Computed values

B at the Σ5 (210)[001] symmetric tilt grain boundary in fcc Ir, most stable interstitial site, one solute atom per 0.83 nm² by DFT (r2SCAN) (remark: this method missed its lab check) -> segregation energy from an interstitial site in bulk Ir (negative if bound) -1.85 eV